formula & symmetry & case & theory & work function [eV] \\
\hline
Ti6AuGa5 & Immm & (001) surface, 17.7 Å film & r²SCAN & 4.2 \\
Zn4Rh2GeSi & P-6m2 & (11-20)-oriented surface, d_slab = 4.1 Å & optB88-vdW & 4.8 \\
InAg2Zr & Fm-3m & (110)-oriented surface, d_slab = 7.1 Å & r2SCAN+SOC & 4.4 \\
MoCrCN & P3m1 & (11-20)-oriented surface, d_slab = 5.6 Å & BEEF-vdW & 4.4 \\